Computed values

| formula | space group | theory | average QTAIM atomic volume of Zr [Å^3] | average QTAIM atomic volume of Cu [Å^3] | average QTAIM atomic volume of Bi [Å^3] |
|---|---|---|---|---|---|
| hexagonal Zr₅CuBi₃ | P6₃/mcm, No. 193 | DFT (r2SCAN) | 17.1 | 19.2 | 30.8 |